We ran r2SCAN meta-GGA on tetragonal Mo5Ti4Nb (space group P4/mmm) and found that its N(E) within ~0.2 eV of E_F is 1.429 states/eV per atom.
We ran r2SCAN meta-GGA on tetragonal PdNiHf8 (space group P4/mmm) and found that its N(E) within ~0.2 eV of E_F is 0.894 states/eV per atom.
When NiAs-type MoN (space group P63/mmc) (+5.4% shear strain between [11-20] and [1-100]) is calculated with r2SCAN meta-GGA, the N(E) within ~0.2 eV of E_F is 0.472 states/eV per atom, the ⟨v_F⟩ is 6.895 10⁵ m/s, the strain energy is 16.66 meV/atom and the shear stress is 10.18 GPa.
When cubic PdRhV6 (space group Pm-3) is calculated with optB88-vdW, the N(E) within ~0.2 eV of E_F is 1.225 states/eV per atom.
When Ag4InGa5 (space group Cm) is calculated with GGA-PBEsol, the N(E) within ~0.2 eV of E_F is 0.320 states/eV per atom.
We ran GGA-PBEsol on cubic InFe7N2 (space group Fm-3m) (under biaxial strain of -0.75% in the (001) plane) (remark: doubtful) and found that its N(E) within ~0.2 eV of E_F is 1.189 states/eV per atom, its strain energy is 0.657 meV/atom and its mean biaxial stress (tension positive) is -1.653 GPa.
When orthorhombic V2TaP3 (space group Immm) (at p = 3 GPa) is calculated with GGA-PBEsol, the N(E) within ~0.2 eV of E_F is 0.801 states/eV per atom.
We ran revTPSS on tetragonal Fe3MnHf4 (space group P4/mmm) (at p = 8 GPa) and found that its N(E) within ~0.2 eV of E_F is 0.482 states/eV per atom, its spin polarization near E_F is -24.75 % and its max. atomic spin moment m_s is 0.279 μ_B.
We ran HSE06 hybrid DFT on cubic AuMgSb (space group F-43m) (under biaxial strain of +2% in the (001) plane) and found that its N(E) within ~0.2 eV of E_F is 0.097 states/eV per atom, its strain energy is 4.848 meV/atom and its mean biaxial stress (tension positive) is 1.609 GPa.
We ran GGA-PBEsol on cubic WBaSe3 (space group Pm-3m) and found that its N(E) within ~0.2 eV of E_F is 0.529 states/eV per atom, its VRH shear modulus G is 29.30 GPa, its Young's modulus (Voigt–Reuss–Hill average) is 78.96 GPa, its second-order elastic constant C11 is 126.1 GPa, its second-order elastic constant C12 is 66.47 GPa and its second-order elastic constant C44 is 28.96 GPa.
We ran r2SCAN meta-GGA on tetragonal Ag2Mg3P2S (space group P4/mmm) and found that its N(E) within ~0.2 eV of E_F is 0.338 states/eV per atom.
When rhombohedral HfSTe (space group R-3m) (at p = 8 GPa) is calculated with rev-vdW-DF2, the N(E) within ~0.2 eV of E_F is 0.311 states/eV per atom.
We ran rev-vdW-DF2 on tetragonal CuMo2Ti3 (space group P4/mmm) and found that its N(E) within ~0.2 eV of E_F is 1.090 states/eV per atom.
When tetragonal BiPt6Sc (space group P4/mmm) is calculated with r2SCAN meta-GGA, the N(E) within ~0.2 eV of E_F is 0.418 states/eV per atom.
We ran mBEEF on tetragonal PbZnCu2S4 (space group I-42m) and found that its N(E) within ~0.2 eV of E_F is 0.266 states/eV per atom.
We ran HSE06 hybrid DFT on trigonal Au2CaSrSi2 (space group P-3m1) and found that its N(E) within ~0.2 eV of E_F is 0.499 states/eV per atom.
When cubic Ga2In6N (space group Fm-3m) (keeping the Sc6Ga2N lattice) is calculated with r2SCAN meta-GGA (remark: doubtful), the N(E) within ~0.2 eV of E_F is 0.282 states/eV per atom.
When monoclinic Cu3Ir (space group C2/m) (keeping the IrNi3 lattice) is calculated with GGA-PBEsol, the N(E) within ~0.2 eV of E_F is 0.628 states/eV per atom and the ⟨v_F⟩ is 4.156 10⁵ m/s.
We ran LAK on RhPdNi2Ge2 (space group P4mm) (+0.75% uniaxial strain along [100]) and found that its N(E) within ~0.2 eV of E_F is 0.382 states/eV per atom.
We ran HSE06 hybrid DFT on tetragonal Cu4Ni3Rh (space group I4/mmm) (at p = 20 GPa) and found that its N(E) within ~0.2 eV of E_F is 0.357 states/eV per atom, its spin polarization near E_F is -39.28 % and its max. atomic spin moment m_s is 0.873 μ_B.
We ran r2SCAN meta-GGA on hexagonal FeMnGe (space group P6_3/mmc) (at p = 9 GPa) and found that its N(E) within ~0.2 eV of E_F is 1.066 states/eV per atom, its spin polarization near E_F is -68.92 % and its max. atomic spin moment m_s is 3.370 μ_B.
We ran rVV10 on monoclinic In3BN2Sb2 (space group Pm) and found that its N(E) within ~0.2 eV of E_F is 0.200 states/eV per atom.
When YTiCu6 (space group Pmm2) is calculated with mBEEF, the N(E) within ~0.2 eV of E_F is 0.598 states/eV per atom.
When hexagonal Al3CoY3Si2 (space group P-62m) (shear strain of +4.5% between the [0001] and [1-100] directions) is calculated with rVV10, the N(E) within ~0.2 eV of E_F is 0.300 states/eV per atom, the strain energy is 11.66 meV/atom and the shear stress is 4.369 GPa.
When LaZn3Al (space group I4mm) (+1.6% uniaxial strain along [110]) is calculated with GGA-PBEsol, the N(E) within ~0.2 eV of E_F is 0.443 states/eV per atom, the strain energy is 1.339 meV/atom and the longitudinal stress in uniaxial tension (+) or compression (−) is 1.446 GPa.
We ran r2SCAN+D3(BJ) on Cu2SnGeS6 (space group R3) and found that its N(E) within ~0.2 eV of E_F is 0.605 states/eV per atom.
We ran GGA-PBEsol on BaCuTe2 (space group P4/nmm) (+1% biaxial strain in the (001) plane) and found that its N(E) within ~0.2 eV of E_F is 0.249 states/eV per atom, its strain energy is 1.812 meV/atom and its mean biaxial stress (tension positive) is 0.897 GPa.
When cubic AlCuPtRu (space group F-43m) is calculated with rVV10 (remark: doubtful: the average over energy may be far from the value at the Fermi level itself, and can even change the other way), the N(E) within ~0.2 eV of E_F is 1.141 states/eV per atom.
We ran r2SCAN+D3(BJ)-ATM on cubic W5Nb3 (space group Im-3m) and found that its N(E) within ~0.2 eV of E_F is 0.450 states/eV per atom.
When monoclinic MoHf4 (space group C2/m) is calculated with HSEsol, the N(E) within ~0.2 eV of E_F is 0.751 states/eV per atom and the E − E(R-3m) is 14.07 meV/atom.
We ran HSE06 hybrid DFT on tetragonal Mo6Ta (space group I4/mmm) and found that its N(E) within ~0.2 eV of E_F is 0.293 states/eV per atom.
When tetragonal RuTiHf2 (space group P4/mmm) (under biaxial strain of -0.75% in the (001) plane) is calculated with rVV10, the N(E) within ~0.2 eV of E_F is 1.259 states/eV per atom and the ⟨v_F⟩ is 2.919 10⁵ m/s.